Simulation summary

At the PBEsol on r2SCAN geometries level, the recoil ejection of OH from the surface of bare amorphous HfO2 plus 2.5 HF/nm² (whole OH group kicked along the outward surface normal, 3 O–Hf bonds to the surface, group's O atom 1.76 Å below the topmost atom, 1.19 nm² cell, 0 K) (remark: not checked against measurements; a learned potential made the glass) shows a frozen-atom removal energy (to take neutral OH far away with every atom frozen) of 6.50 eV. According to HSE06 ΔSCF on r2SCAN+rVV10 geometries, an N atom (in C8H24N4Ta; bonded to 2 C and Ta; N-C 1.45 to 1.46 Å, N-Ta 2.00 Å; one of 2 alike) of the adsorbed product of the step Ta(NMe2)5 → Ta(NMe2)4* + NMe2* on pristine surface of amorphous InGaZnO4 (adsorbate coverage of 0.86 per nm²) (remark: not checked against measurements; one small patch, and a learned potential made the glass; the product may have lower forms) has a core-level N 1s binding-energy shift (relative to N bonded to 2 C and Ta in gaseous Ta(NMe2)5, a mean over 5 such atoms) of 1.09 eV. According to r2SCAN+rVV10, the reaction ZrBr3* + F* + HBr(g) → ZrBr4* + HF(g) at a top Zr atom (originally bonded to 6 F; already out on the surface, 6.4 Å from its lattice site) on fluorinated (-111) facet of m-ZrO2 carrying 18.0 F per square nanometre (on a reconstructed surface, cell area 1.33 nm²) (remark: not checked against measurements; a state may be metastable; the surface has many rebuilt forms, and lower ones may exist; the surface is metastable, as it has a lower form) has a reaction energy of the ligand's uptake of 0.50 eV. According to rev-vdW-DF2, NH3 adsorbed on Mo(321) precovered with 7.2 Cl per nm² (1.11 nm² cell) (remark: this method missed its lab check on clean surfaces) has an adsorption energy (negative if bound) of -1.17 eV and a change in adsorption energy from the clean surface (positive if weaker) of 0.02 eV. At the HSE06 ΔSCF level, a Hf atom (bonded to 5 O at 2.00 to 2.13 Å and 1 F at 2.35 Å; bonded to the added F; 3.3 Å into the amorphous HfO2 from the interface) at an O vacancy with added F (charge +1; 2.3 Å into the amorphous HfO2 from the interface) in a stack of amorphous HfO2 on amorphous In2O3 (remark: atoms' shifts narrowly missed their lab check; one small model of the interface; the frozen core made Hf's shifts 21% too large in test molecules) shows a core-level Hf 4f binding-energy shift (relative to the same atom without the defect) of 0.35 eV. According to r2SCAN meta-GGA, a boron-on-silicon substitution in beta-trisilicon tetranitride (charge state q = 0, spin S = 1/2) has a distance from B to N (the nearest N) of 1.58 Å, a stretching force constant between B and N (the nearest N) of 6.5 eV/Å², a distance from B to N (the 2nd to 3rd nearest N) of 1.59 Å, a stretching force constant between B and N (the 2nd to 3rd nearest N) of 6.1 eV/Å², a distance from B to N (the 4th nearest N) of 1.72 Å and a stretching force constant between B and N (the 4th nearest N) of -0.7 eV/Å². At the harmonic transition-state theory on r2SCAN+rVV10//rev-vdW-DF2 level, the reaction HI* → H* + I* on Ru(0001) precovered with 1.9 (Cp) per nm² (lateral cell area: 1.59 nm²) (remark: the same calculation in rev-vdW-DF2 missed its lab check on clean surfaces' barriers; any barrier to entering the layer is left out) shows a log10 of the reaction probability per collision from the gas (300 °C, if the layer doesn't block it) of 0.0. At the optB88-vdW//rev-vdW-DF2 level, the reaction Al(C2H5)2F* → Al(C2H5)2* + F* on Al-terminated NiAl(100) (remark: the same calculation in rev-vdW-DF2 missed its lab check) shows an activation barrier from the adsorbed reactant of 0.38 eV and an energy of the transition state relative to the gas-phase reactant of -1.78 eV. According to r2SCAN + transition-state theory with a kT/h prefactor, V_O near the interfaces of SiO2 on polar-terminated Al0.25Ga0.75N (5.9 Å into the amorphous SiO2 from interface 1, the metal face, (0001), of Al0.25Ga0.75N against SiO2, total charge 0, reaction: among the atoms of Si-Si + H2, a step that breaks H-H and forms Si-H and Si-H) (remark: one path at one site in one model; a more direct path may be much lower; may include a change elsewhere in the stack; not checked against measurements) has a log10 of the zero-point-corrected reverse rate per second (at 125 °C) of -41.8 and a log10 of the zero-point-corrected reverse rate per second (at 400 °C) of -19.2. According to HSE06 hybrid DFT, Ca on Al's site next to Zr on Al's site in α-Al2O3 [R-3c] (charge +2, spin 1, about C1 symmetry, nucleus: Zr with 6 O at 2.00 to 2.10 Å, part of the defect, 5.35 Å from the atom with the most spin) has a quadrupole coupling eQVzz/h of ⁹¹Zr of -27.6 MHz, a field-gradient asymmetry η of 0.07 and a net spin on the atom (in its Voronoi cell) of 0.000 electrons. According to r2SCAN+rVV10, Zn-doped polar orthorhombic Hf0.5Zr0.5O2 (Pca2₁) with Zn on 3.12% of cation sites and charge-compensating vacancies on 1.56% of O sites (on a (111) polar-phase template at 0% epitaxial strain, in its own energetically favored orientation, one Zr16Hf15ZnO63 quasirandom configuration) (remark: not checked against measurements) has a shortest edge of the pseudocubic cell of 5.043 Å, a middle edge of the pseudocubic cell of 5.073 Å and a longest edge of the pseudocubic cell of 5.248 Å. At the ωB97M-V/C-PCM//B3LYP-D4 level, aqueous-phase scission of the tin–oxygen bond in Sn(OH)3-OSn(OH)3 (a molecular model for SnO2) by H3PO4 (1 M etchant, 2 extra explicit solvent waters, competing path to the lowest found, bond from metal to incoming group forms first) (remark: this method missed its lab check; the metal has fewer neighbors than in many solids, so may react far more easily than its film; the metal may hold too few waters; ωB97M-V's barriers on metals are below measured ones; forms with a further bridge, which can be much lower, were left out) shows a Gibbs energy barrier at 25 °C (largest rise from the reactants or any minimum reached first) of 66.1 kJ/mol. At the RPBE on r2SCAN geometries level, gallium diffusion by exchange with a vacancy in Ni3Si (trinickel silicide) [Pm-3m] (Ni sublattice, paired with V_Ni, rich limits at the elemental references or the onset of spontaneous vacancy formation, other compounds not considered) (remark: the same calculation in r2SCAN missed its lab check; an upper bound; diffusion in real samples may be far faster) shows an activation energy of diffusion with equilibrium vacancies (Ni-rich) of 2.11 eV and an activation energy of diffusion with equilibrium vacancies (Si-rich) of 1.54 eV. According to r2SCAN meta-GGA, an O atom (bonded to 2 Ga and 2 Zn; 3.40 Å from the defect) at an O vacancy holding two H (charge +2; as one H on metal and a hydroxyl; the missing O was bonded to 2 Ga and 2 Zn; nearest metals Zn at 1.5 Å, Ga at 1.9 Å, Zn at 2.2 Å, Ga at 2.3 Å and Ga at 3.3 Å) in amorphous In-Ga-Zn-O (In:Ga:Zn = 1:3:2) (remark: not checked against measurements; a learned potential made the glass; without the cell's charged background, about 0.2 eV higher per unit of positive charge; with the core hole its sign may differ) has an initial-state O 1s binding-energy shift (relative to its element's mean in the defect-free film) of 0.30 eV and an initial-state O 1s binding-energy shift (relative to the same atom without the defect) of -0.11 eV. At the r2SCAN+rVV10 with HSE06 band edges level, a lanthanum-on-cadmium substitution in zincblende cadmium(II) telluride [F-43m] (Δμ_i = 0 for all elements, relative to the elemental phases) (remark: not checked against measurements) shows a formation energy with Fermi level in mid gap of -1.94 eV and a most stable charge with Fermi level in mid gap of 1 e. According to transition-state theory on r2SCAN+rVV10, a lone Re ad-atom on Ir(100) (remark: this method missed its lab check on barriers; the prefactor is assumed, and may be tenfold off) has a rate per path of exchange with a surface atom (25 °C) of 0.16 s⁻¹, a rate per path of exchange with a surface atom (100 °C) of 72 s⁻¹, a rate per path of exchange with a surface atom (250 °C) of 78000 s⁻¹ and a rate per path of exchange with a surface atom (400 °C) of 3.8e+06 s⁻¹.